Calculations on In$_2$BaTe$_4$ [#66] (temperature: 300) with r2SCAN yield a lattice thermal conductivity along [001] at 300 K obtained by solving the BTE with r2SCAN force constants of 0.98 W m-1 K-1.